Calculated properties

- Rh₃Ir (space group Pm3̄m), -3% [001] uniaxial strain: DFT (PBEsol) electronic density of states near the Fermi level (within about 0.2 eV) 1.222 states/eV per atom, avg. Fermi velocity vF 5.193 10⁵ m/s, elastic strain energy 15.08 meV atom⁻¹, uniaxial stress (tension positive) -11.65 GPa